SrS2O6, 2D sheet by HSE06 → E_vac − E_CBM 1.82 eV
BPSe4 in I-4, (100) surface, 5.6 Å film by WC → E_vac − E_CBM 4.14 eV
Sb2Te3 in Fdd2, (110) surface, 9.5 Å film by HSE06 → E_vac − E_CBM 3.88 eV
magnesium tin antimonide (MgSnSb2) in I-42d, (1 1 0)-oriented surface, film thickness 9.2 Å by r2SCAN → E_vac − E_CBM 4.39 eV
RbIO3 in Pmn21, (110) surface, 10.9 Å film by LDA → E_vac − E_CBM 2.69 eV
thallium zirconium telluride (Tl4ZrTe4) in C2/m, (1 1 0)-oriented surface, film thickness 16.2 Å by HISS+SOC → E_vac − E_CBM 3.51 eV
AlBN2(0 1 0) surface in Pc, film thickness 16.9 Å by HSE06 → E_vac − E_CBM 1.60 eV
MgC2 in P42/mnm, (100) surface, 11.8 Å film by PBEsol → E_vac − E_CBM 4.28 eV